Calculated properties

According to r²SCAN+U+rVV10, monoclinic Mn3F8 (Cc) has an other spins edge below the valence band top of 2.50 eV and an other spins edge above the conduction band bottom of 1.88 eV.

At the r2SCAN meta-GGA level, triclinic Ce3(BO3)S3 (P-1) shows an other spins edge below the valence band top of 1.66 eV and an other spins edge above the conduction band bottom of 0.14 eV.

At the r²SCAN+U level, MgInPuCl6 (P-31c) shows an other spins edge below the valence band top of 0.28 eV and an other spins edge above the conduction band bottom of 1.67 eV.

According to r²SCAN+U, RbMnScF6 (P312) has an other spins edge below the valence band top of 2.95 eV and an other spins edge above the conduction band bottom of 0.36 eV.